Simulation summary

kesterite Cu2ZnSnSe4 (I-4, No. 82), +3% shear, axes [110] and [001] / PBEsol / strain energy per atom: 2.255 meV/atom / tangential stress: 1.074 GPa